Simulation summary

| crystal | space group | functional | result |
|---|---|---|---|
| NiC8O2N6H12S2 | P21/c, No. 14 | r²SCAN+rVV10 | D_calc 1.65 g/cm³; energy relative to competing phases 319 meV per atom; atomization energy per atom 4.45 eV per atom |
| MgHf2N3 | C2/m | r2SCAN | D_calc 10.42 g/cm³; atomization energy per atom 6.55 eV per atom; electronic DOS g(E_F) 0.206 per eV per atom |